DFT results

In₆WO₁₂ (No. 148) was studied in G₀W₀@r2SCAN, where its electron complexity factor (G0W0) equals 1, its electron effective mass m* from single-shot GW along the axis of smallest mass equals 0.24 mₑ, its largest principal electron effective mass (G₀W₀) equals 0.25 mₑ, its assured electron complexity factor (G0W0) equals 1 and its assured G0W0 electron DOS effective mass equals 0.24 mₑ.

TlLaTiO₄ (No. 129) was studied in G₀W₀@r2SCAN, where its electron complexity factor (G0W0) equals 10.6, its electron effective mass m* from single-shot GW along the axis of smallest mass equals 0.38 mₑ, its assured electron complexity factor (G0W0) equals 8.3 and its assured G0W0 electron DOS effective mass equals 2.72 mₑ.

ottemannite tin sesquisulfide was studied in G₀W₀@r2SCAN, where its electron complexity factor (G0W0) equals 7.2, its electron effective mass m* from single-shot GW along the axis of smallest mass equals 0.34 mₑ, its largest principal electron effective mass (G₀W₀) equals 3.35 mₑ, its assured electron complexity factor (G0W0) equals 5.7 and its assured G0W0 electron DOS effective mass equals 1.52 mₑ.

sodium germanate (No. 19) was studied in G₀W₀@r2SCAN, where its electron complexity factor (G0W0) equals 1, its electron effective mass m* from single-shot GW along the axis of smallest mass equals 0.39 mₑ, its largest principal electron effective mass (G₀W₀) equals 0.41 mₑ, its assured electron complexity factor (G0W0) equals 1 and its assured G0W0 electron DOS effective mass equals 0.39 mₑ.